DFT results

Task: estimate the r2SCAN meta-GGA result for Ti5Zn2 [C2/m].
Answer: atomic volume 16.3 A^3/atom

Q: What does r2SCAN meta-GGA give for rhombohedral InNa2KF6 [R3]?
A: The K 3p orbital occupancy per atom is 6.0, the potassium 3p band centre (filled states only, valence band top at zero) is -8.96 eV, the In 5s orbital occupancy per atom is 0.4, the indium 5s band centre (filled states only, valence band top at zero) is -3.36 eV, the In 5p orbital occupancy per atom is 0.5 and the indium 5p band centre (filled states only, valence band top at zero) is -1.85 eV.